## Tb2CF2 (P-3m1), element: C, hole: whole
r2SCAN, with a whole hole results
first inflection of the C K edge with a whole hole: 283.9 eV
first peak of the C K edge with a whole hole: 285.6 eV
cross-section at the first peak of the C K edge with a whole hole: 2.163 Mb
tallest peak of the C K edge with a whole hole: 289.1 eV